Simulation summary

| Formula | Symmetry | Case | Functional | Remark | Result |
|---|---|---|---|---|---|
| monoclinic ZrO2 | P21/c | Cl on O's site next to interstitial O, charge -2, spin 1/2, on the O site with 3 Zr at a mean 2.09 Å, about C1 symmetry, nucleus: Cl with 4 Zr at 2.46 to 2.79 Å and 6 O at 2.52 to 2.81 Å, part of the defect, 2.48 Å from the atom with the most spin | r2SCAN on HSE06 geometries | the isotropic part lacks core polarization; in a test radical the isotropic part was over 25% off the all-electron value | isotropic part of the ³⁵Cl hyperfine interaction -2.61 MHz; anisotropic ³⁵Cl hyperfine parameter b (A∥ = a + 2b) -0.25 MHz |
| W on Ga's site with added H near the interface of amorphous Al2O3 on β-Ga2O3(-201) | - | β-Ga<sub>2</sub>O<sub>3</sub>, d = 2.3 Å from interface 1 | HSE | one site in one model; a metastable level; the passivant doesn't stay bonded at the defect; its depth differs with its charge; not checked against measurements | charge transition level (CTL) +1/0 with the β-Ga<sub>2</sub>O<sub>3</sub> VBM set to zero 4.14 eV |
| SiI<sub>3</sub>OCH<sub>3</sub>* → SiI<sub>2</sub>OCH<sub>3</sub>* + I* on Si-terminated ZrSi<sub>2</sub>(021) (c < a < b) | - | - | optB88-vdW//rev-vdW-DF2 | not checked against measurements | reaction energy at infinite separation of the adsorbed species -1.95 eV |
| aqueous Nb-O scission with HF2⁻ as the etching species (NbO(OH)2-ONbO(OH)2 cluster for Nb2O5) | - | 3 further explicit waters, etchant at 1 mol/L, a path on which the metal first binds the new group | LC-ωPBE-D3(BJ)/SMD//B3LYP-D4 | this method missed its lab check; in ωB97M-V/SMD it lies below a neighboring minimum, so is no barrier from that side; includes the metal's uptake of water; the metal may hold too few waters; forms with a further bridge, which can be much lower, were left out | G(TS1) − G(separated reactants) for Nb–F bond formation with H transfer at 25 °C -19.2 kJ/mol |
| cubic diindium trioxide | - | complex formed by a F dopant on an O site and a Zn dopant on an In site (F<sub>O</sub>–Zn<sub>In</sub>), charge +1, spin 1/2, on the In site with 6 O at a mean 2.19 Å, about C1 symmetry, nucleus: O with 1 Zn at 2.05 Å and 3 In at 2.24 to 2.39 Å, 2.57 Å from the atom with the most spin | HSE | - | N<sub>p</sub>↑ − N<sub>p</sub>↓ in the atom's PAW sphere 0.363 electrons |
| reaction Ru(Me-amd)2(CO)2* → Ru(Me-amd)2(CO)* + CO* on Ru(10-15) precovered with 5.9 NH per nm² | - | 1.69 nm² cell, Me-amd: N,N'-dimethylacetamidinate | optB88-vdW//rev-vdW-DF2 | the same calculation in rev-vdW-DF2 missed its lab check on clean surfaces' barriers; the layer rearranges into a higher form than its reference, and a lower one may exist; the search may have missed a lower arrangement of the layer | energy barrier for the surface reaction from the adsorbed initial state 0.35 eV; ΔE<sub>a</sub>,app (covered − clean), with gas-phase reference states 2.57 eV |
| cubic Pd (palladium) | Fm-3m | H_i at the pure edge dislocation, b = (1/2)⟨110⟩,, slip vector 1/2⟨110⟩ on (111), line sense along ⟨112⟩, one defect per 9.5 Å of dislocation length | GGA-PBEsol | - | lowest-energy site to core center distance 3.8 Å |
| reaction [LaCl<sub>2</sub>(H<sub>2</sub>O)<sub>7</sub>]⁺ ⇌ [LaCl<sub>2</sub>(OH)(H<sub>2</sub>O)<sub>4</sub>] + 2 H<sub>2</sub>O + H⁺ in aqueous solution | - | - | LC-ωPBE-D3(BJ)/SMD//B3LYP-D4 with no outer waters and a literature proton hydration energy | the same calculation in ωB97M-V/SMD missed its lab check; the method's mean absolute error on like measurements is 4.1 log units | −log₁₀ K<sub>a</sub> (T = 25 °C) 12.8 |
| gaseous CuCl(C2Me2) | - | name: (2-butyne)chlorocopper | binary-encounter-Bethe (BEB) theory on G0W0 levels//ωB97X-D3(BJ) | not checked against measurements | k<sub>ion</sub> (Maxwellian electrons, k<sub>BT</sub> = 2 eV) 4.2e-16 m³/s; k<sub>ion</sub> (Maxwellian electrons, k<sub>BT</sub> = 3 eV) 3.1e-15 m³/s; k<sub>ion</sub> (Maxwellian electrons, k<sub>BT</sub> = 5 eV) 1.9e-14 m³/s; k<sub>ion</sub> (Maxwellian electrons, k<sub>BT</sub> = 10 eV) 1e-13 m³/s |
| monoclinic hafnium(IV) oxide | P2<sub>1</sub>/c | complex formed by a Ba dopant on a Hf site and an O vacancy defect (Ba<sub>Hf</sub>–Vac<sub>O</sub>), O site in a shell of 3 Hf, mean radius 2.08 Å, charge states -2 and -3 with net moments of 0 μB and 1 μB respectively | DD-r2SCAN | - | (−2/−3) thermodynamic transition level above the valence band edge 6.10 eV; (−2/−3) thermodynamic transition level below the conduction band edge 0.48 eV |
| polar orthorhombic (Pca21) HfO2 with N on 3.12% of the anion sites and H on 3.12% of the anion sites | - | stress-free, Hf32O60N2H2 cell | r2SCAN+rVV10 | not checked against measurements | ε<sub>∞</sub> (mean) 4.85 |
| amorphous SiO<sub>2</sub> with a surface OH density of 4.1 nm⁻² | - | band of the umbrella of CH3 bonded to C (one mode per cell) at the reacting site before the step O-H* + O-Si(nPr)Cl2* → (O)2Si(nPr)Cl* + HCl (earlier: Si(nPr)Cl3 binds at O-H and loses Cl as HCl), 1.5 nm² surface cell | r2SCAN+rVV10 | such values missed their lab check in r2SCAN+rVV10; one small patch, and a learned potential made the glass | harmonic frequency 1397 cm-1 |
| gas-phase conversion of WH<sub>3</sub>F<sub>3</sub> to WH<sub>4</sub>F<sub>2</sub> via protonolysis by H<sub>2</sub> with release of HF | - | - | r2SCAN-D4//ωB97X-D3(BJ) | the same calculation in ωB97M-V missed its lab check on activation energies; the saddle lies below the separated products | activation enthalpy ΔH‡ at 298 K for the singlet pathway from isolated reactants 109.6 kJ/mol |
| bare α-Al2O3(0001) | - | etch step CF4(g) → CF2 (on 1 O) + 2 F (each on 1 Al), with the surface's O-Al formed, and O-Al parted (CF4 breaking its C-F bond), 1.37 nm² cell | r2SCAN+rVV10 | not checked against measurements | initial-state adsorption energy E<sub>ads</sub> (negative values indicate binding) -0.45 eV; energy of the product relative to the separated reactants -2.52 eV |
| Mo substituting for Al at the (211) twin boundary in θ-CuAl2 | - | substituting for Al 2.8 Å from the boundary plane, one solute atom per 0.74 nm² | r²SCAN | not checked against measurements | energy of the segregated solute minus that of the solute on a substitutional site in bulk CuAl<sub>2</sub> -0.26 eV |
| amorphous InZnO_x (In/Zn = 5/1) | - | In atom (with a share of the trapped electrons; neighbours O at 2.20, 2.21, 2.23, 2.25 and 2.25 Å; nearest metal In at 2.78 Å; 2.31 Å from the defect) at interstitial H (charge -1; as a hydroxyl; nearest metals Zn at 2.2 Å, In at 2.3 Å, In at 2.6 Å, In at 2.8 Å and In at 3.4 Å) | r2SCAN ΔSCF | not checked against measurements; a learned potential made the glass; it may ionize in a larger cell; metals trap two of the electrons, and in HSE06 such forms are almost never as stable as charge +1; without the cell's charged background, about 0.2 eV higher per unit of positive charge | In 3d XPS binding energy shift vs. the mean over In atoms in the defect-free film -0.38 eV |